compound & space group & case & theory & remark & result \\
\hline
Ag3BO3 & R32 & r2SCAN structure & HSE06 + Boltzmann transport with a constant mean free path & the same calculation in r2SCAN missed its lab check; its Fermi surface is small, so slight doping could change this greatly; the lattice has imaginary phonons at 295 K in one or more functionals; a component's sign depends on the scattering that is assumed & ordinary weak-field Hall coefficient at 295 K (negative if electron-like) (field along a) -819 ×10⁻¹⁰ m³/C; ordinary weak-field Hall coefficient at 295 K (negative if electron-like) (field along c) -2120 ×10⁻¹⁰ m³/C; ordinary weak-field Hall coefficient at 295 K (negative if electron-like) (averaged over directions) -1250 ×10⁻¹⁰ m³/C \\
amorphous In-Ga-Zn oxide (In:Ga:Zn = 2:2:1) & - & In atom (bonded to 5 O; 3.32 Å from the defect) at interstitial H (charge +1; as a hydroxyl; nearest metals Zn at 2.3 Å, In at 2.5 Å, Zn at 2.6 Å, In at 2.6 Å and In at 2.8 Å) & r2SCAN & such values missed their lab check, which had only other elements; a learned potential made the glass & quadrupole coupling C_Q of ¹¹⁵In -173 MHz; field-gradient asymmetry η 0.59 \\
H/Ru(0001) (1 ML, fcc hollow) & - & O atom (in C4H9O; bonded to C, and to 3 Ru of the surface) of reacted butanal (turned into C4H9O (with H from the slab, on Ru)), coverage 0.99 per nm² & PBEsol ΔSCF on r²SCAN+rVV10 geometries & not checked against measurements; other products may be lower & core-level O 1s binding-energy shift (relative to O bonded to C in gaseous butanal, after adding the adsorbate-free surface's work function) -1.76 eV \\
Al(CH3)2Br* ⟶ Al(CH3)2* + Br* at the Al-terminated (110) facet of γ-phase TiAl & - & - & harmonic transition-state theory on rev-vdW-DF2 & this method missed its lab check on barriers & log10 of the forward rate constant in s⁻¹ (200 °C) 10.9; log10 of the forward rate constant in s⁻¹ (300 °C) 11.4; log10 of the forward rate constant in s⁻¹ (400 °C) 11.5; log10 of the reaction probability per collision from the gas (300 °C) 0.0 \\
O-deficient site (V_O) with added S close to the a-HfO2/a-In2O3 interface & - & 0.6 Å into the amorphous In2O3 from interface 1 & HISS & one site in one model; includes a wider rearrangement of the stack; not checked against measurements & binding energy (positive if bound) relative to a free S atom (charge +1 before and after) 2.44 eV \\
amorphous In-Ga-Zn oxide (In:Ga:Zn = 10:1:1) & - & In atom (bonded to 6 O; 3.66 Å from the defect) at an O vacancy holding one H (charge -1; as H on metal; the missing O was bonded to 4 In; nearest metals In at 2.2 Å, In at 2.2 Å, In at 2.2 Å, In at 2.3 Å and In at 3.6 Å) & r2SCAN & not checked against measurements; a learned potential made the glass; it may ionize in a larger cell; metals trap two of the electrons, and in HSE06 such forms are almost never as stable as charge +1; without the cell's charged background, about 0.2 eV higher per unit of positive charge; with the core hole its sign may differ & initial-state In 1s binding-energy shift (relative to its element's mean in the defect-free film) 0.19 eV; initial-state In 1s binding-energy shift (relative to the same atom without the defect) 0.07 eV \\
the reaction SiI2CH2CHCH2* → SiICH2CHCH2* + I* on Si-terminated NiSi2(111) & - & - & optB88-vdW//rev-vdW-DF2 & the same calculation in rev-vdW-DF2 missed its lab check & activation barrier from the adsorbed reactant 0.52 eV \\
non-crystalline Ga2O3 & - & O vacancy (charge +1; the missing O was bonded to 3 Ga; nearest metals Ga at 1.7 Å, Ga at 1.9 Å, Ga at 2.5 Å, Ga at 3.0 Å and Ga at 3.5 Å) & HSE06 on r²SCAN geometries & not checked against measurements; a learned potential made the glass; this form is never the stable one in HSE06 & standard deviation of the whole ESR pattern from In, Ga and H hyperfine splittings 60.9 mT; standard deviation of the whole ESR pattern from In, Ga and H hyperfine splittings (without the nucleus that adds most) 25.4 mT; participation ratio of the spin (as a share of a cell of about 180 atoms) 0.039 \\
amorphous InGaZnO4 (cooled at 3 K/ps) & - & Ga atom (bonded to 5 O; 3.85 Å from the defect) at an O vacancy holding one H (charge -1; as H on metal; the missing O was bonded to 3 In; nearest metals In at 1.6 Å, In at 2.1 Å, In at 2.2 Å, Ga at 2.9 Å and Ga at 3.5 Å) & r2SCAN & not checked against measurements; a learned potential made the glass; metals trap two of the electrons, and in HSE06 such forms are almost never as stable as charge +1; without the cell's charged background, about 0.2 eV higher per unit of positive charge; with the core hole its sign may differ & initial-state Ga 1s binding-energy shift (relative to its element's mean in the defect-free film) 0.12 eV; initial-state Ga 1s binding-energy shift (relative to the same atom without the defect) 0.07 eV \\
L12 Al3Sc & Pm-3m & substitutional palladium on the scandium site & RPBE & not checked against measurements & relaxation volume -0.7 Å³; slope of the formation energy with tensile biaxial strain in the (001) plane (minimum over orientations) -9 meV/%; slope of the formation energy with tensile biaxial strain in the (001) plane (maximum over orientations) 34 meV/%; slope of the formation energy with tensile strain under uniaxial stress along [100] (minimum over orientations) -22 meV/%; slope of the formation energy with tensile strain under uniaxial stress along [100] (maximum over orientations) 14 meV/% \\
Ga-Ta co-doped m-Hf0.5Zr0.5O2 (P21/c), 3.12 cat% Ga and 3.12 cat% Ta & - & stress-free, one quasi-random Hf15Zr15GaTaO64 cell & PBEsol & - & mean static permittivity (at fixed strain) 19.8; lowest principal static permittivity (at fixed strain) 16.3; middle principal static permittivity (at fixed strain) 20.5; highest principal static permittivity (at fixed strain) 22.5 \\
an isolated pair of neutral As and Sn atoms & - & lowest electronic state found, relative to the separate atoms & scalar-relativistic Hartree-Fock & not checked against measurements & interaction energy (2.2 Å apart) 0.055 eV \\
GaN (0001) face covered with adsorbed hydrogen & - & neutral In atom on Ga's site, H on three top atoms in four, 1.05 nm² cell & rev-vdW-DF2//r²SCAN+rVV10 & r2SCAN+rVV10 missed its lab check & segregation energy from the fifth atomic layer to the top atomic layer (a covered site) (negative if favourable) -0.42 eV; segregation energy from the fifth atomic layer to the top atomic layer (a threefold site) (negative if favourable) -0.18 eV; segregation energy from the fifth atomic layer to the third atomic layer (negative if favourable) -0.01 eV \\
gaseous trimethoxy(methyl)silane (SiMe(OMe)3) & - & O atom (bonded to C and Si; one of 3 alike), isolated molecule & r²SCAN on r²SCAN+rVV10 geometries & - & Bader charge of O (ground state) -1.38 e; Bader charge of O (with the core hole, counting its charge) -0.76 e; range of the initial-state O 1s shifts over the like atoms (highest less lowest) 0.06 eV \\
intermediate of the gas-phase ligand exchange Rh(C2H4)2Cp + Al(CH3)3 → Rh(C2H4)2(CH3) + Al(CH3)2Cp & - & singlet, with both the old and the new bonds & ωB97X-D3(BJ) & - & Rh-C distance (bond that the reaction breaks) 2.30 Å; Rh-C Mayer bond order (bond that the reaction breaks) 0.70; Al-C distance (bond that the reaction breaks) 2.16 Å; Al-C Mayer bond order (bond that the reaction breaks) 0.50; Rh-C distance (bond that the reaction forms) 2.16 Å; Rh-C Mayer bond order (bond that the reaction forms) 0.63 \\
dissociative attachment of a free electron to HfBr4 (gas phase, products HfBr3⁻ and Br) & - & - & PBE0-D3(BJ)//ωB97X-D3(BJ) & not checked against measurements & thermochemical threshold energy at 0 K 3.28 eV \\
amorphous In-Ga-Zn oxide (In:Ga:Zn = 1:3:6) & - & Ga atom (bonded to 4 O; 3.74 Å from the defect) at interstitial H (charge -1; as H on metal; nearest metals Zn at 1.6 Å, Ga at 2.4 Å, Zn at 2.8 Å, Zn at 2.9 Å and Zn at 3.0 Å) & r2SCAN & such values missed their lab check; a learned potential made the glass; usually not the lowest form at this charge & quadrupole coupling C_Q of ⁷¹Ga -20.7 MHz; field-gradient asymmetry η 0.78 \\
Si3N4/Si(001) & - & interstitial H (charge +1; 1.5 Å into the amorphous Si3N4 from the interface; nearest its centre are H at 0.0 Å, N at 1.0 Å and Si at 2.3 Å) in a stack & PBEsol on HSE06 geometries & atoms' shifts narrowly missed their lab check; one small model of the interface & initial-state N 1s binding-energy shift caused by the defect (one atom 3.4 Å from the defect's centre) 0.49 eV; initial-state N 1s binding-energy shift caused by the defect (one atom 3.5 Å from the defect's centre) 0.61 eV; initial-state Si 2p binding-energy shift caused by the defect (one atom 3.5 Å from the defect's centre) 0.29 eV \\
β-Si3N4(0001) with 6.0 Si-H and 6.0 NH per nm² & - & band of the bend of SiH bonded to three N (mixed with the antisymmetric Si-N stretch of NH bonded to two Si; the higher in wavenumber of 2 such; 3 modes per cell), 1.5 nm² cell & PBEsol & such values missed their lab check in r2SCAN+rVV10; less sure, as it couples to atoms that were held & harmonic wavenumber (intensity-weighted mean) 895 cm-1 \\
wz-AlN:Zn,Zr with 8.33% Zn and 8.33% Zr as percentages of all cation sites & - & (0001) film at -3% biaxial strain, one quasi-random Al40Zn4Zr4N48 cell & r²SCAN+rVV10 & - & volume per cation site 20.87 Å³; c/a ratio 1.666; mean internal parameter u 0.3752; mean in-plane stress (positive if tensile) -14.0 GPa \\
a shorted capacitor of wurtzite Al0.67Sc0.33N (0001) between Al(001) electrodes & - & 8 cation planes thick, ordered alloy with zigzag chains of the rarer cation, fcc Al strained to fit the film, abrupt single-domain model, at the interface that the polarization points toward & r²SCAN+rVV10 & not checked against measurements; an electrode reconstructed & areal density of contacts from the film's Al to the electrode's Al 4.8 per nm²; shortest length of contacts from the film's Al to the electrode's Al 2.76 Å; mean length of contacts from the film's Al to the electrode's Al 2.81 Å; areal density of contacts from the film's Sc to the electrode's Al 8.4 per nm²; shortest length of contacts from the film's Sc to the electrode's Al 2.93 Å; mean length of contacts from the film's Sc to the electrode's Al 3.18 Å \\
clean monoclinic ZrO2(-111) surface & - & reaction Zr* + WF6(g) → [1 W in Zr's place, with 2 F adsorbed]* + ZrF4(g) at a top Zr atom (originally bonded to 6 O), 1.33 nm² cell & HSE06-D3(BJ)//r²SCAN+rVV10 & not checked against measurements & reaction energy of the conversion -1.79 eV \\
hexagonal wurtzite AlN with 4.17% anion-site P doping & - & stress-free, Al48P2N46 cell, single domain & HSE06 & not checked against measurements & elastic constant C11 386 GPa; elastic constant C12 138 GPa; elastic constant C13 104 GPa; elastic constant C33 370 GPa; elastic constant C44 115 GPa \\
aqueous oxidation of the Si-H bond of Si(BH3⁻)(SiH3)(OH)-H (a cluster model of silicon with boron) by HO2⁻ & - & 3 further explicit waters, etchant at 1 mol/L, multistep oxidation & ωB97M-V/C-PCM//B3LYP-D4 & this method missed its lab check; continuum solvation is poor at so high a charge & Gibbs energy of the reactant complex relative to the separated reactants (25 °C) 16.6 kJ/mol; Gibbs energy of the first transition state relative to the separated reactants (Si-O forms, 25 °C) 45.4 kJ/mol; Gibbs energy of the intermediate relative to the separated reactants (adduct, 25 °C) 41.7 kJ/mol; Gibbs energy of the second transition state relative to the separated reactants (H-O forms, Si-H breaks, O-O breaks and H transfer, 25 °C) 87.6 kJ/mol; Gibbs energy of the product complex relative to the separated reactants (25 °C) -417.8 kJ/mol \\